DFT results

[PBEsol + Kubo-Greenwood] Ta [Im-3m], randomly placed Mo atoms on Ta sites, 12.0 per 100 lattice sites, atoms at rest, averaged over directions (remark: spin-orbit coupling, which is left out, would probably raise it): residual resistivity = 7.6 μΩ cm, residual resistivity per defect concentration = 0.63 μΩ cm per % of sites
[r²SCAN + Kubo-Greenwood on PBEsol geometries] Rh [Fm-3m], randomly placed Ti atoms on Rh sites, 5.8 per 100 lattice sites, atoms at rest, averaged over directions: residual resistivity = 16.3 μΩ cm, residual resistivity per defect concentration = 2.8 μΩ cm per % of sites
[PBEsol + Kubo-Greenwood] Al3Sc [Pm-3m], randomly placed Pd atoms on Al sites, 2.9 per 100 lattice sites, or 4% of the Al sites, atoms at rest, averaged over directions: residual resistivity = 29.9 μΩ cm, residual resistivity per defect concentration = 10 μΩ cm per % of sites
[PBEsol + Kubo-Greenwood] structurally amorphous W48B12N40, melt-quenched, atoms at rest (remark: the same calculation in r2SCAN missed its lab check on glasses; some light atoms bonded to each other; not fully relaxed; a learned potential made the glass): residual resistivity = 256 μΩ cm
[LDA + Kubo-Greenwood on PBEsol geometries] cubic W [Im-3m, #229], randomly distributed substitutional Zn on W sites, 3.0 per 100 lattice sites, atoms at rest, averaged over directions (remark: spin-orbit coupling, which is left out, would probably raise it): residual resistivity = 23.2 μΩ cm, residual resistivity per defect concentration = 7.7 μΩ cm per % of sites
[LDA + Kubo-Greenwood on PBEsol geometries] cubic Mo [Im-3m, #229], randomly distributed substitutional Ir on Mo sites, 3.0 per 100 lattice sites, atoms at rest, averaged over directions: residual resistivity = 12.3 μΩ cm, residual resistivity per defect concentration = 4.1 μΩ cm per % of sites